Calculated properties

When Tl₂SiS₃ (No. 2) is calculated with r²SCAN+rVV10, the highest phonon frequency is 590 cm-1, the highest longitudinal phonon frequency at gamma is 590 cm-1, the mean phonon frequency is 191 cm-1, the Debye temperature of the mean phonon frequency is 366 K, the widest phonon gap is 98 cm-1 and the zero point energy is 35.5 meV/atom. We ran DFT-r2SCAN on CaZnOS (No. 186) and found that its highest phonon frequency is 620 cm-1, its mean phonon frequency is 252 cm-1, its Debye temperature of the mean phonon frequency is 483 K, its widest phonon gap is 61 cm-1, its zero point energy is 46.8 meV/atom and its isochoric specific heat at 298 K is 0.563 J/(g K). When KCa(CO₃)F (No. 187) is calculated with DFT-r2SCAN, the highest phonon frequency is 1557 cm-1, the highest longitudinal phonon frequency at gamma is 1557 cm-1, the mean phonon frequency is 431 cm-1, the Debye temperature of the mean phonon frequency is 827 K, the widest phonon gap is 369 cm-1 and the zero point energy is 80.2 meV/atom. When C₂H₃BF₄LiN (No. 14) is calculated with r²SCAN+rVV10, the highest phonon frequency is 3148 cm-1, the mean phonon frequency is 797 cm-1, the Debye temperature of the mean phonon frequency is 1530 K, the widest phonon gap is 884 cm-1, the zero point energy is 148.3 meV/atom and the isochoric specific heat at 298 K is 1.24 J/(g K). We ran DFT-r2SCAN on KH2PO3S (Cm) and found that its highest phonon frequency is 2874 cm-1, its highest longitudinal phonon frequency at gamma is 2824 cm-1, its mean phonon frequency is 686 cm-1, its Debye temperature of the mean phonon frequency is 1317 K, its widest phonon gap is 1289 cm-1 and its zero point energy is 127.7 meV/atom. We ran r²SCAN+rVV10 on LiGaBr₄ (No. 14) and found that its highest phonon frequency is 314 cm-1, its highest longitudinal phonon frequency at gamma is 313 cm-1, its mean phonon frequency is 137 cm-1, its Debye temperature of the mean phonon frequency is 263 K, its widest phonon gap is 36 cm-1 and its zero point energy is 25.5 meV/atom. When K₂Mn₃S₄ (No. 13) is calculated with DFT-r2SCAN, the highest phonon frequency is 345 cm-1, the highest longitudinal phonon frequency at gamma is 345 cm-1, the mean phonon frequency is 179 cm-1, the Debye temperature of the mean phonon frequency is 343 K, the widest phonon gap is 34 cm-1 and the zero point energy is 33.2 meV/atom. When TaGe (No. 198) is calculated with DFT-r2SCAN, the highest phonon frequency is 279 cm-1, the mean phonon frequency is 163 cm-1, the Debye temperature of the mean phonon frequency is 312 K, the widest phonon gap is 30 cm-1, the zero point energy is 30.3 meV/atom and the isochoric specific heat at 298 K is 0.186 J/(g K). When LaSeF (No. 187) is calculated with DFT-r2SCAN, the highest phonon frequency is 373 cm-1, the highest longitudinal phonon frequency at gamma is 373 cm-1, the mean phonon frequency is 172 cm-1, the Debye temperature of the mean phonon frequency is 331 K, the widest phonon gap is 57 cm-1 and the zero point energy is 32.1 meV/atom. When BaMnTeO₆ (No. 149) is calculated with r²SCAN+U, the highest phonon frequency is 710 cm-1, the highest longitudinal phonon frequency at gamma is 703 cm-1, the mean phonon frequency is 384 cm-1, the Debye temperature of the mean phonon frequency is 737 K, the widest phonon gap is 81 cm-1 and the zero point energy is 71.4 meV/atom. When Mg₂MnCr₃S₈ (No. 166) is calculated with DFT-r2SCAN, the highest phonon frequency is 401 cm-1, the mean phonon frequency is 244 cm-1, the Debye temperature of the mean phonon frequency is 468 K, the widest phonon gap is 21 cm-1, the zero point energy is 45.4 meV/atom and the isochoric specific heat at 298 K is 0.597 J/(g K). When La₅Mo₂O₁₂ (No. 1) is calculated with r²SCAN+U, the highest phonon frequency is 730 cm-1, the mean phonon frequency is 303 cm-1, the Debye temperature of the mean phonon frequency is 582 K, the widest phonon gap is 16 cm-1, the zero point energy is 56.4 meV/atom and the isochoric specific heat at 298 K is 0.359 J/(g K).